Simulation summary

AlOF (space group Pmmn) by GGA-PBE => net magnetization 0.00 μB/atom
CsBF4 (space group P4/nbm) by r2SCAN0 => net magnetization 0.00 μB/atom
Fe-Pd compound Fe3Pd (space group #223) by GGA-PBE => net magnetization 2.16 μB/atom
magnesium manganese arsenide MgMn2As2 (space group #8) by r2SCAN meta-GGA => net magnetization 0.00 μB/atom
Zr3Rh4Ge4 (space group Immm) by r2SCAN meta-GGA => net magnetization 0.00 μB/atom
Mn3O4(OH)2 (space group #12) by r2SCAN+U+rVV10 => net magnetization 0.00 μB/atom
La3Mg (space group Pm-3m) by r2SCAN meta-GGA => net magnetization 0.00 μB/atom
zirconium manganese nitride Zr4MnN2 (space group #139) by r2SCAN meta-GGA => net magnetization 0.00 μB/atom
cesium potassium lanthanum fluoride Cs2KLaF6 (space group #225) by GGA-PBE => net magnetization 0.00 μB/atom
NiMnF6 (space group R-3) by HSE06 hybrid DFT => net magnetization 0.62 μB/atom; vs observed: saturation moment per atom = 0.569 μB (LiSbF6 type, 4.2 K, magnetization vs 1/H)
MnFeGe (space group P-3m1) by r2SCAN meta-GGA => net magnetization 0.56 μB/atom
ZnMnGe2N4 (space group #4) by r2SCAN meta-GGA => net magnetization 0.00 μB/atom
Ca-Pt compound CaPt2 (space group #194) by r2SCAN meta-GGA => net magnetization 0.00 μB/atom
manganese molybdenum fluoride MnMoF6 (space group #148) by GGA-PBE => net magnetization 0.38 μB/atom
KVO3 (space group Ima2) by r2SCAN+rVV10 => net magnetization 0.00 μB/atom
La2HgZrO6 (space group Pnnm) by r2SCAN meta-GGA => net magnetization 0.00 μB/atom
Li5Zn2Si (space group P-6m2) by GGA-PBE => net magnetization 0.00 μB/atom
lanthanum osmium silicide LaOsSi3 (space group #107) by r2SCAN meta-GGA => net magnetization 0.00 μB/atom
MnGeO3 (space group #15) by r2SCAN+U+rVV10 => net magnetization 0.00 μB/atom
lithium tin sulfide Li4SnS4 (space group #82) by r2SCAN meta-GGA => net magnetization 0.00 μB/atom
cubic perovskite PbTiO3 by GGA-PBE => net magnetization 0.00 μB/atom
potassium iron scandium oxide K2FeScO4 (space group #82) by r2SCAN+rVV10 => net magnetization 0.00 μB/atom
scandium nickel silicide Sc5NiSi3 (space group #193) by GGA-PBE => net magnetization 0.00 μB/atom
manganese molybdenum oxide MnMo2O4 (space group #141) by r2SCAN+U+rVV10 => net magnetization 0.00 μB/atom